DFT results

Li3YZr3Ni4In3Bi in R3m, rhombohedral, temperature: 300 / Boltzmann equation in PET-OMat, on a structure that the potential relaxed and DFT didn't / off-diagonal share of the lattice thermal conductivity at room temperature in an MLIP-based BTE calculation 3.43 % / four-phonon scattering rate normalized to the total rate for heat-carrying phonons at room temperature (BTE with MLP force constants) 5.6 % / MFP below which phonons contribute 50% of κ_lat at room temperature (ML potential, BTE) 33.6 nm / BTE-calculated a-axis lattice thermal conductivity κ_L at room temperature using a machine learning potential (MLP) 4.03 W/(m K) / κ_L along b at room temperature (BTE, MLIP) 4.03 W/(m K) / lattice thermal conductivity along the c axis at room temperature (BTE, MLIP) 4.13 W/(m K)